Simulation summary

- tetragonal Si3Ge(110) [diamond structure (100)] with a cubic Ge(100) overlayer, fit 2: r²SCAN+rVV10 interfacial dipole -0.01 eV
- TlCuThSe3 (space group #63): GW (G0W0 from r²SCAN) theoretical bandgap 2.5 eV
- C6H8FeKN3O10 (space group #13): r²SCAN+U+rVV10 shifted to the HSE06 gap α_dir(589 nm) 6.8 per μm
- Y3Mg2Ir2PdZn (space group #38), 193Ir Mössbauer spectrum: DFT (r2SCAN) iridium quadrupole splitting Δ 2.90 mm/s, main component Vzz of the EFG tensor at Ir 18.0 ×10²¹ V/m², electric field gradient asymmetry η at the iridium nucleus 0.54
- NaNiIO6 (space group #149), p-type carriers: HSE06+SOC (remark: The holes are so heavy that they may hop rather than move in bands, which the calculation assumes) thermoelectric power at 900 K and a carrier density of 1e+18 cm⁻³ 895 uV/K, thermoelectric power at 900 K and a carrier density of 1e+19 cm⁻³ 697 uV/K, thermoelectric power at 900 K and a carrier density of 1e+20 cm⁻³ 498 uV/K, thermoelectric power at 900 K and a carrier density of 1e+21 cm⁻³ 300 uV/K
- AuSbS2 (space group #166), 197Au Mössbauer spectrum: r²SCAN+rVV10 gold quadrupole splitting Δ -4.88 mm/s, main component Vzz of the EFG tensor at Au -46.0 ×10²¹ V/m², electric field gradient asymmetry η at the gold nucleus 0.00
- Mg5PdAu2 (space group Pbam): DFT (r2SCAN) Au quadrupolar coupling constant CQ (absolute value) 106 MHz, frequency of the uppermost Au NQR line 55.0 MHz
- La3CoGa2 (space group #15): DFT (r2SCAN) C11 84.3 GPa, C12 39.9 GPa, C13 31.8 GPa, C22 99.6 GPa, C23 44.3 GPa, C33 89.8 GPa
- Li6CdF12 (space group #148): hybrid DFT (HSE06) theoretical bandgap 0.3 eV
- Sc2Co2Cu (space group #127): DFT (r2SCAN) bulk modulus divided by modulus of rigidity 3.15
- LiBa3IrO6 (space group C2/c): DFT (r2SCAN) Ir quadrupolar coupling constant CQ (absolute value) 389 MHz, frequency of the uppermost Ir NQR line 196 MHz
- Li2MnVSe4 (space group #10): DFT (r2SCAN) main component Vzz of the EFG tensor at Mn 0.76 ×10²¹ V/m², electric field gradient asymmetry η at the manganese nucleus 0.06, Mn quadrupolar coupling constant CQ (absolute value) 6.04 MHz, frequency of the uppermost Mn NQR line 1.81 MHz, main component Vzz of the EFG tensor at V -4.55 ×10²¹ V/m², electric field gradient asymmetry η at the vanadium nucleus 0.61
- Ti3AtCl7 (space group #1): r²SCAN+U+rVV10 total magnetic moment per atom 0.0 μ_B/atom
- Nb2(PO4)3 (space group C2/c): DFT (r2SCAN) magnon stiffness constant D 380 meV Å², micromagnetic exchange stiffness 0.62 pJ/m
- SrB5O7F3 (space group #36), at 600 K: DFT (r2SCAN) phonon frequency at 50% of cumulative κ_lat (grain size 100 nm) 90 1/cm
- Sc2S3 (space group #70): r²SCAN+SOC a-axis electrical conductivity per relaxation time σ/τ of the undoped material at 600 K 1.8e-05 ×10¹⁸ per Ω m s, intrinsic σ/τ along b at 600 K 1.9e-05 ×10¹⁸ per Ω m s, undoped electrical conductivity over relaxation time along the c axis at 600 K 1.5e-05 ×10¹⁸ per Ω m s
- Cs5Au2HCl (space group #63), 197Au Mössbauer spectrum: r²SCAN+rVV10 gold quadrupole splitting Δ 1.16 mm/s, main component Vzz of the EFG tensor at Au 9.90 ×10²¹ V/m², electric field gradient asymmetry η at the gold nucleus 0.81
- Mn2Fe3Ga3 (space group #47): r²SCAN+SOC orbital contribution to the Mn magnetic moment with spins oriented along the a axis 0.016 Bohr magnetons, Mn orbital moment for magnetization along the b axis 0.018 Bohr magnetons
- CuTe on top of ZnO(0001): r²SCAN with HSE06 band edges (remark: this method failed its lab check) electron injection barrier -0.16 eV, hole injection barrier 2.66 eV
- Cu2FeInS4 (space group I-42m): DFT (r2SCAN) root-mean-square displacement of sulfur along the c axis at 298 K 0.097 Å, S RMS displacement ⊥ c at 298 K 0.100 Å
- CoIr3Ga4 (space group #139): r²SCAN+SOC Co orbital magnetic moment (spin quantization axis along c) 0.046 Bohr magnetons, orbital magnetic moment of cobalt with spins along [110] 0.020 Bohr magnetons
- RuIrF6 (space group #149): DFT (r2SCAN) root-mean-square displacement of ruthenium along the c axis at 298 K 0.065 Å, Ru RMS displacement ⊥ c at 298 K 0.066 Å, root-mean-square displacement of iridium along the c axis at 298 K 0.063 Å, Ir RMS displacement ⊥ c at 298 K 0.065 Å, root-mean-square displacement of fluorine along the c axis at 298 K 0.108 Å, F RMS displacement ⊥ c at 298 K 0.095 Å
- Fe5Si3 (space group P63/mcm): r²SCAN+SOC magnetocrystalline anisotropy energy per unit volume 0.14 MJ/m³, magnetic anisotropy energy (MAE) 0.016 meV per magnetic atom
- NaZnAs (space group #129): HSE06+SOC Seebeck coefficient along a at zero doping and T = 600 K -421 uV/K, Seebeck coefficient along a at zero doping and T = 900 K -254 uV/K, intrinsic c-axis thermopower at 600 K -889 uV/K, intrinsic c-axis thermopower at 900 K -616 uV/K
- type-II clathrate Ge (space group #227), substitutional arsenic dopant, site 8a at 0.12 0.12 0.12, in the growth that favours it most: r²SCAN with HSE06 band edges (remark: further charges may be stable) defect formation energy at mid-gap -0.18 eV
- Cs3NpS4 (space group #65): r²SCAN+rVV10 shifted to the HSE06 gap α_dir(589 nm) 13 per μm
- rhombohedral LaAlO3, hafnium-vacancy pair (Hf_Al–V_O): hybrid DFT (HSE06) (0/−) level relative to the valence band maximum 5.19 eV, (0/−) level's depth below the conduction band minimum 0.28 eV
- DyNbO4 (space group #15): DFT (r2SCAN) hole polaron effective mass 6.5 m_0
- InAl3Te4 (space group P63mc): HSE06+SOC intrinsic electrical conductivity divided by the relaxation time at 600 K 3.2e-05 ×10¹⁸ per Ω m s, intrinsic electrical conductivity divided by the relaxation time at 900 K 0.0034 ×10¹⁸ per Ω m s
- Ca3AlN3 (space group #14), iron incorporated on the aluminum sublattice, in the growth that favours it most: r²SCAN with HSE06 band edges (remark: further charges may be stable) E_form at the VBM (q = +3) -2.05 eV, E_form at the VBM (q = +2) -1.50 eV, E_form at the VBM (q = +1) -0.63 eV
- Ba8Pd2PtAu (space group #10): DFT (r2SCAN) main component Vzz of the EFG tensor at Au 10.3 ×10²¹ V/m², electric field gradient asymmetry η at the gold nucleus 0.31, Au quadrupolar coupling constant CQ (absolute value) 136 MHz, frequency of the uppermost Au NQR line 69.0 MHz
- I-42d ZnSnP2(100) on P-4m2 AlInAs2(001) [zincblende (100)], fit 3: r²SCAN+rVV10 with HSE06 band edges (remark: not checked against measurements) valence-band edge of the film above that of the substrate -0.08 eV